Calculations on Ge₆SiSn₅ [P31m] with r2SCAN meta-GGA yield an energy of mixing from SiGe and SnGe in the P63mc structure of 10.96 meV/atom.

Calculations on Ge₃SiSn₂ [Cmc2₁] with r2SCAN meta-GGA yield an energy of mixing from SiGe and SnGe in the P63mc structure of 9.427 meV/atom.